Computed values

YMgTl (P-62m) was studied in r²SCAN+rVV10, where its density ρ equals 7.03 g/cm³, its formation energy ΔEcp relative to the most competing phases equals -122 meV/atom, its cohesive energy (E_coh) equals 3.30 eV per atom and its Fermi-level density of states equals 0.10 per eV per atom.
Within r²SCAN, Ra2CuHg (Amm2) is found to have a density ρ of 7.66 g/cm³, a formation energy ΔEcp relative to the most competing phases of 92 meV/atom, a cohesive energy (E_coh) of 1.99 eV per atom and a Fermi-level density of states of 0.64 per eV per atom.
Within r²SCAN, BaAl2Si2O8 (R-3) is found to have a density ρ of 3.98 g/cm³, a formation energy ΔEcp relative to the most competing phases of 59 meV/atom and a cohesive energy (E_coh) of 6.39 eV per atom. In the lab, BaAl2Si2O8 (celsian, C2/c) shows a density of 3.37 g/cm³ (from specific gravity).
Within r²SCAN, SrNbO2N (I4cm) is found to have a density ρ of 5.60 g/cm³, a formation energy ΔEcp relative to the most competing phases of 17 meV/atom and a cohesive energy (E_coh) of 6.26 eV per atom.
α-As2Te3 (C2/m) was studied in optB86b-vdW, where its density ρ equals 6.19 g/cm³ and its formation energy ΔEcp relative to the most competing phases equals -11 meV/atom. In the lab, it shows a density of 6.25 g/cm³ (monoclinic).
Yb2InSn2 (P4bm) was studied in r²SCAN, where its density ρ equals 8.46 g/cm³, its cohesive energy (E_coh) equals 3.21 eV per atom and its Fermi-level density of states equals 0.759 per eV per atom.
V2RuSi (F-43m) was studied in r²SCAN, where its density ρ equals 7.37 g/cm³, its formation energy ΔEcp relative to the most competing phases equals 87 meV/atom, its cohesive energy (E_coh) equals 5.63 eV per atom and its Fermi-level density of states equals 0.56 per eV per atom.
Cd2BiI (R-3m) was studied in r²SCAN, where its density ρ equals 6.03 g/cm³, its formation energy ΔEcp relative to the most competing phases equals 134 meV/atom, its cohesive energy (E_coh) equals 1.56 eV per atom and its Fermi-level density of states equals 0.18 per eV per atom.
Within r²SCAN+rVV10, LaZrN2 (Fd-3m) is found to have a density ρ of 7.34 g/cm³, a formation energy ΔEcp relative to the most competing phases of 27 meV/atom, a cohesive energy (E_coh) of 6.76 eV per atom and a Fermi-level density of states of 0.20 per eV per atom.
Within r²SCAN, LiLuTl2 (P4/mmm) is found to have a density ρ of 10.74 g/cm³, a formation energy ΔEcp relative to the most competing phases of 34 meV/atom, a cohesive energy (E_coh) of 2.82 eV per atom and a Fermi-level density of states of 0.33 per eV per atom.
Ba3SrTi3GeO12 (P21) was studied in r²SCAN, where its density ρ equals 6.09 g/cm³ and its cohesive energy (E_coh) equals 6.16 eV per atom.
Within r²SCAN, NaCaCu2Ge2 (P-3m1) is found to have a density ρ of 5.07 g/cm³, a formation energy ΔEcp relative to the most competing phases of 132 meV/atom, a cohesive energy (E_coh) of 3.33 eV per atom and a Fermi-level density of states of 0.41 per eV per atom.
ordered Na0.5Li1.5ZnCl4 (R-3m) was studied in r²SCAN+rVV10, where its density ρ equals 2.69 g/cm³, its formation energy ΔEcp relative to the most competing phases equals 13 meV/atom and its cohesive energy (E_coh) equals 3.24 eV per atom.
Nb2O4IBr (Pm) was studied in rev-vdW-DF2, where its density ρ equals 5.14 g/cm³.
Within r²SCAN, Tl5TaO5 (Cmc21) is found to have a density ρ of 9.53 g/cm³, a formation energy ΔEcp relative to the most competing phases of -20 meV/atom and a cohesive energy (E_coh) of 4.47 eV per atom.
Within r²SCAN, Li2ThN2 (P-3m1) is found to have a density ρ of 7.00 g/cm³, a formation energy ΔEcp relative to the most competing phases of -114 meV/atom and a cohesive energy (E_coh) of 4.95 eV per atom. Measurements on Li2ThN2 (P-3) find a density of 6.98 g/cm³ (X-ray density).